ordered LiGa₀.₅Al₀.₅SeS (C2) by hybrid DFT (HSE06) => E_f -1.19 eV atom⁻¹
ordered LiI₀.₂₅Cl₀.₂₅Br₀.₅ (I4̄) by vdW-DF-cx => E_f -1.78 eV atom⁻¹
ZrPtPdMg (F4̄3m) by DFT-LDA => E_f -0.86 eV atom⁻¹
ordered FrCs₀.₅Rb₀.₅PtH₂ (Amm2) by PET-MAD-S 1.6 (machine-learned potential) => E_f -0.35 eV atom⁻¹
SrAuH₃ (R3m) by r2SCAN+rVV10 => E_f -0.39 eV atom⁻¹
In₃P₂N (P3m1) by PET-OMAD-S (machine-learned potential) => E_f 0.01 eV atom⁻¹
CeAg₂Ga (Fm3̄m) by SevenNet-0 (machine-learned potential) => E_f -0.23 eV atom⁻¹
Al4PAs3 (I-42m) by DFT (PBEsol) => E_f -0.47 eV atom⁻¹
TiMoSi2C4 (P3m1) by DFT (PBEsol) => E_f 0.12 eV atom⁻¹
ordered Mg₀.₅Hg₀.₅SnAs₁.₅P₀.₅ (P1) by DFT (PBEsol) => E_f -0.14 eV atom⁻¹
Ni₂Au (I4/mmm) by OFR2 => E_f 0.11 eV atom⁻¹
TaSi₄C₅ (P3m1) by vdW-DF-cx => E_f -0.11 eV atom⁻¹
SnGeSiO6 (P312) by SOGGA11 => E_f -1.65 eV atom⁻¹
BaSrPdAl (R3m) by hybrid DFT (HSE06) => E_f -0.51 eV atom⁻¹
CdNbAu₂ (P4/mmm) by DFT (PBEsol) => E_f -0.19 eV atom⁻¹
TlO (I4/mmm) by MACE-MPA-0+D3(BJ) (machine-learned potential) => E_f -0.73 eV atom⁻¹
RbMgAuSe2 (Cmme) by rSCAN (remark: doubtful: it includes the strain energy of another functional's geometry) => E_f -1.09 eV atom⁻¹
MgTiRuIr (F4̄3m) by DFT (PBEsol) => E_f -0.51 eV atom⁻¹
BaSrSn (P4/nmm) by PET-OMat-S (machine-learned potential) => E_f -0.60 eV atom⁻¹
PtNiAgAl₃ (P4mm) by DFT-LDA => E_f -0.59 eV atom⁻¹
Cs4KCuO2Te (P4/mmm) by DFT (r2SCAN) => E_f -1.18 eV atom⁻¹
SrBiAgSe₃ (Cmcm) by MACE-MPA-0 (machine-learned potential) => E_f -0.84 eV atom⁻¹
SrPtAs (P6₃/mmc) by PET-OMat-S (machine-learned potential) => E_f -1.00 eV atom⁻¹
Zr₂HfC₂N (P3̄m1) by MS2 => E_f -1.31 eV atom⁻¹
Pt₂CuGa (Cmmm) by hybrid DFT (HSE06) (remark: doubtful: it includes the strain energy of another functional's geometry) => E_f -0.59 eV atom⁻¹
CsRbAu2H6 (I-4m2) by optPBE-vdW => E_f -0.22 eV atom⁻¹
Ba₃CuAg₂O₆ (C2/m) by MACE-MPA-0 (machine-learned potential) => E_f -1.61 eV atom⁻¹
ZrTiCuIn (P4mm) by DFT-LDA (remark: doubtful: it includes the strain energy of another functional's geometry) => E_f -0.21 eV atom⁻¹
ZrTiVO (Immm) by DFT-LDA => E_f -1.48 eV atom⁻¹
ZnGa2SnN4 (I-4) by hybrid DFT (HSE06) => E_f -0.25 eV atom⁻¹
ordered In₀.₂Ga₀.₄Al₀.₄P (Imm2) by PET-OMAD-S (machine-learned potential) => E_f -0.42 eV atom⁻¹
MoAgNi2 (I4/mmm) by DFT (r2SCAN) => E_f 0.33 eV atom⁻¹